Cr2Ti2WC5 [R-3m], molybdenum at the tungsten position, 1 in 4 / vdW-DF2 (remark: doubtful: it includes the strain energy of another functional's geometry) / substitution energy: -0.16 eV
Lu2O2Se [P-3m1] / HSE06 / calculated band gap: 3.08 eV